Calculated properties

Rb2KCsI2Br2 (I-4m2) | PBEsol+D3(BJ) (remark: doubtful) | direction-averaged hole mass mh (harmonic mean): 0.890 mₑ
SnPb4Se5 (I4/mmm) | GGA-PBEsol | a-axis lattice constant: 4.293 angstrom | lattice parameter c: 30.36 angstrom | density: 7.968 g/cm^3 | average distance from each atom to its closest neighbor: 3.015 angstrom | minimum interatomic distance: 2.973 angstrom
AuLi3H4O4 (Cm) | rSCAN (remark: doubtful: it includes the strain energy of another functional's geometry) | heat of formation: -1.30 eV atom⁻¹
Li3PS4 (I-42m), (100) surface plane, 14.0 Å thick | GGA-PBE | surface energy: 0.44 J/m^2
ReSTe (I-4m2), point defect In_{Re}, 1 out of 8 | GGA-PBEsol (remark: doubtful: the moment doesn't fit the electron count, so bands are partly filled on this k-mesh) | total magnetization of the cell: 0.776 μ_B | maximum local spin moment: 0.283 μ_B
Pt2YKP2 (Pmm2), point defect Vac_{K} (q = 0), 24 atoms/cell | GGA-PBE | electronic DOS in a window of about ±0.4 eV centered on the Fermi energy: 0.458 states/eV per atom
BiInAg2Li4 (R3m), point defect Li_{Ag} (q = 0) (next to 1 Bi, 3 In and 10 Li), 32-atom cell, μi = μi(pure element) | revPBE+D3(BJ) (remark: doubtful: it includes the strain energy of another functional's geometry) | E_form: -0.04 eV
Ga2AlPAs2 (Imm2), (010) surface, 5.9 Å film | PBEsol+D3 | EA: 5.11 eV
MnK2S2 (Ibam), point defect Br_{S}, Br doping level: 12.5% | GGA-PBEsol | total magnetization of the cell: 19 μ_B | maximum local spin moment: 4.099 μ_B
Mo3WSe2Te6 (Pmm2), point defect H_{i} (q = 0), 24-atom cell, μi = μi(pure element) | DFT-LDA (remark: doubtful: it includes the strain energy of another functional's geometry) | E_form: 0.29 eV
GaCoAgO3 (Pmn2_1) | GGA-PBE | electronic DOS in a window of about ±0.4 eV centered on the Fermi energy: 0.468 states/eV per atom | near-EF spin polarization: -86.55 % | maximum local spin moment: 2.378 μ_B
Si9Ge3N16 (P1), point defect Ge_{Si} (q = 0) (site 4 of 9), 28-atom cell, μi = μi(pure element) | revPBE+D3(BJ) (remark: doubtful: it includes the strain energy of another functional's geometry) | E_form: 2.55 eV
Li2FCl (P3m1) | r2SCAN0+D4 | calculated band gap: 7.68 eV
SnZrS4 (P2/m) | PBE+D3(BJ) | heat of formation: -1.03 eV atom⁻¹
tetragonal rutile SnO2 | PW91 | calculated band gap: 0.97 eV [measured: band gap = 3.6 eV (tetragonal)]
Si3CGe2 (P3m1), neutral C vacancy (4-fold site), 36-atom cell | GGA-PBE (remark: doubtful: a reported test of magnetic order or of stability may not show what is said of it) | mean radial displacement of the defect's first coordination shell (positive outward): -0.202 angstrom | largest host-atom relaxation distance: 1.656 angstrom